First-principles data

According to DFT-r2SCAN, Lu2(CN2)3 [#155] has a r2SCAN high-frequency relative permittivity of 3.68.
According to DFT-r2SCAN, beta-Y2Si2O7 has a r2SCAN high-frequency relative permittivity of 3.06.
At the DFT-r2SCAN level, Ca3UO6 [#148] shows a r2SCAN high-frequency relative permittivity of 3.56.
At the DFT-r2SCAN level, tetragonal BaO2 [#139] shows a r2SCAN high-frequency relative permittivity of 3.36.
At the DFT-r2SCAN level, SrZn4O5 [#156] shows a r2SCAN high-frequency relative permittivity of 4.29.